Computed values

Crystal, Symmetry, System, Functional, Remark, "ΔE_B(B 1s) relative to the perfect crystal (initial state, mean of 2 atoms 2.1 Å from the defect centre) [eV]", "ΔE_B(B 1s) relative to the perfect crystal (initial state, mean of 2 atoms 2.2 Å from the defect centre) [eV]", "ΔE_B(B 1s) relative to the perfect crystal (initial state, mean of 4 atoms 3.3 Å from the defect centre) [eV]", Initial-state B 1s core-level binding energy shift relative to the pristine crystal for an atom 3.8 Å from the defect center [eV]
BN, F-43m, "C(B)-V(B) associate, charge -2", r2SCAN, "such values missed their lab check, which had only other elements", -1.33, -1.56, -1.80, -1.82